Task: estimate the r2SCAN+SOC result for the (110) surface of Ti3Te4 (C2/m, No. 12) (3.6 Å thick).
Answer: vacuum work function 4.35 eV

Task: estimate the r2SCAN+rVV10 result for the (11-20) surface of Ba2NiZn (R3m, No. 160) (6.5 Å thick).
Answer: vacuum work function 2.54 eV

Q: What does SOGGA give for the (100) surface of CaZn3Al (I4mm, No. 107) (6.2 Å thick)?
A: The vacuum work function is 3.70 eV.

Q: What does r2SCAN give for the (10-10) surface of Mg5Bi (P-62m, No. 189) (4.8 Å thick)?
A: The vacuum work function is 3.63 eV.

Task: estimate the PBEsol result for a (0001)-oriented slab of Mn2Bi3 (thickness ≈ 9 Å, Ti substituted for the outermost Mn).
Answer: vacuum work function 3.58 eV

Task: estimate the PBEsol result for the (10-10) surface of Pd4Cu3Ga2 (P-3m1, No. 164) (14.5 Å thick).
Answer: vacuum work function 4.66 eV

Q: What does r2SCAN give for the (100) surface of Ti2In5 (P4/mbm) (14.9 Å film)?
A: The vacuum work function is 3.88 eV.

Q: What does HSE06 give for a (10-10)-oriented slab of Hf2Si (dihafnium silicide) (thickness ≈ 12 Å, Zr substituted for the outermost Hf)?
A: The vacuum work function is 3.71 eV.

Q: What does PBEsol give for the (010) surface of TiMo8 (C2/m, No. 12) (6.6 Å thick)?
A: The vacuum work function is 4.75 eV.

Task: estimate the PBEsol result for the (100) surface of CaCo2P2 (P4/nmm, No. 129) (15.4 Å thick).
Answer: vacuum work function 3.89 eV

Task: estimate the PBEsol result for the (10-10) surface of In2AlN3 (P-3m1) (8.2 Å film).
Answer: vacuum work function 5.05 eV

Q: What does LDA give for a (001)-oriented slab of MnBiSe2Br (thickness ≈ 13 Å, Sb substituted for the outermost Bi)?
A: The vacuum work function is 4.41 eV.

Task: estimate the HSE06 result for the (110) surface of Ca2Pd2Au3 (C2/m, No. 12) (12.0 Å thick).
Answer: vacuum work function 3.20 eV

Q: What does r2SCAN+rVV10 give for the (001) surface of BaPdIn (C2/m, No. 12) (11.4 Å thick)?
A: The vacuum work function is 2.28 eV.

Q: What does r2SCAN give for the (110) surface of Hf5Se4 (I4/m, No. 87) (21.9 Å thick)?
A: The vacuum work function is 3.42 eV.

Q: What does TASK give for the (110) surface of Zr2MnCu (P4/mmm) (4.5 Å film)?
A: The vacuum work function is 3.37 eV.

Task: estimate the HSE12 result for the (11-20) surface of Mo4C3 (R3m, No. 160) (6.0 Å thick).
Answer: vacuum work function 4.27 eV

Q: What does HSE06 give for the (100) surface of ZrPd2Cu (Pmmn, No. 59) (9.1 Å thick)?
A: The vacuum work function is 4.27 eV.

Task: estimate the MS-B86bl result for a (10-10)-oriented slab of Hf2Ni4ZnGa (thickness ≈ 10 Å, Pt substituted for the outermost Ni).
Answer: vacuum work function 4.09 eV

Task: estimate the PBEsol result for a (11-20)-oriented slab of RbTeF6 (ca. 8 Å thick, in the ordered crystal's own setting).
Answer: vacuum work function 7.02 eV

Task: estimate the PBEsol result for the (100) surface of CaRuAsF (P4/nmm) (6.0 Å film).
Answer: vacuum work function 3.85 eV

Q: What does PBEsol give for the (11-20) surface of ordered In0.5Ga0.5O (R-3m, No. 166) (9.0 Å thick)?
A: The vacuum work function is 4.38 eV.

Task: estimate the HSE06 result for the (100) surface of Ni2AuGa (Pmma, No. 51) (8.9 Å thick).
Answer: vacuum work function 4.22 eV

Q: What does HSE06 give for the (110) surface of Sr4Cu2Al3 (C2/m) (11.7 Å film)?
A: The vacuum work function is 2.40 eV.